DFT results

compound; symmetry; method; result
Ti8Ir7Al15; No. 44; DFT (r2SCAN); "occupation n_3d per Ti atom 3.0; occupied Ti 3d band centre relative to EF -1.78 eV; occupation n_5d per Ir atom 8.1; occupied Ir 5d band centre relative to EF -3.49 eV; occupation n_3p per Al atom 2.3; occupied Al 3p band centre relative to EF -3.68 eV"
KYbP3O9; No. 188; DFT (r2SCAN); heat of formation -2.59 eV/atom
MgNiPd6; P4/mmm; DFT (r2SCAN); "Bader volume averaged over Mg sites 5.3 Å³; Bader volume averaged over Ni sites 11.2 Å³; Bader volume averaged over Pd sites 16.7 Å³"
Ta4SiSe8; No. 216; DFT (r2SCAN); "Im ε_inter at ħω = 3 eV 6.9; Im ε_inter at ħω = 5 eV 10"
CeHICl; No. 164; r2SCAN+rVV10; total magnetic moment per atom 0.25 μ_B/atom
Mg2GaSn; No. 123; DFT (r2SCAN); "occupation n_4s per Ga atom 1.6; occupied Ga 4s band centre relative to EF -5.69 eV; occupation n_4p per Ga atom 2.7; occupied Ga 4p band centre relative to EF -3.12 eV; occupation n_5s per Sn atom 1.6; occupied Sn 5s band centre relative to EF -7.34 eV"
MnHfF6; R-3; r2SCAN+U; electron band mass 0.63 m0
C6H6O7; No. 19; r2SCAN+rVV10; "hole mass along the a-axis 10 m0; hole effective mass along [010] 12 m0; effective mass of holes in the c direction 40 m0"